Simulation summary

Crystal & Symmetry & Theory & Formation energy from the elements [eV atom⁻¹] \\
\hline
Ca4BiAs & I4mm & MACE-MPA-0 (machine-learned potential) & -0.8 \\